Calculated properties

r2SCAN+U gives BaTi₈O₁₆ (space group I4̄, no. 82) a net spin moment of 0.0 μB/atom.
r2SCAN with spin–orbit coupling gives LaCo₅ (space group Cmmm, no. 65) a μ_orb of La (spins ∥ c) of -0.023 μB and a La orbital moment for magnetization along the b axis of -0.021 μB.
r2SCAN with HSE06 band edges gives a vacancy on the N sublattice (V_{N}) in Hf₂ON₂ (space group I4/mmm, no. 139) (remark: further charges may be stable) an E(+1/0) - E_VBM of 2.99 eV.
r2SCAN meta-GGA predicts that the 193Ir Mössbauer spectrum of MgNi₂IrB (space group P4/mmm, no. 123) has a quadrupole splitting (QS) at the Ir site of -4.15 mm/s, a principal component of the electric field gradient at the iridium site of -26.9 ×10²¹ V/m² and an asymmetry parameter η of the Ir EFG tensor of 0.00.
HSE06 hybrid DFT gives a F atom occupying a Se lattice site (F_{Se}) in CuZnGaSe₃ (space group Cm, no. 8) (2a position with (x, y, z) = (0.5, 0, 0.76)) an E(+1/-1) - E_VBM of 1.05 eV and an E_CBM - E(+1/-1) of 0.15 eV.
r2SCAN meta-GGA gives Cr5MnRh6 (space group Cmmm) an E_hull of 1 meV atom⁻¹.
r2SCAN meta-GGA predicts that AgPd(SO₄)₂ (space group C2/m, no. 12) (temp. 300 K) has a % of heat-carrying phonon scattering from 4ph processes of 10 and a tunnelling contribution as a percentage of thermal conductivity of 16.
r2SCAN with HSE06 band edges gives a vacancy on the La sublattice (V_{La}) in Ba₂LaSbO₆ (space group R3̄, no. 148) an E(+3/+2) - E_VBM of 0.66 eV, an E_CBM - E(+3/+2) of 5.20 eV, an E(+2/0) - E_VBM of 1.18 eV and an E_CBM - E(+2/0) of 4.68 eV.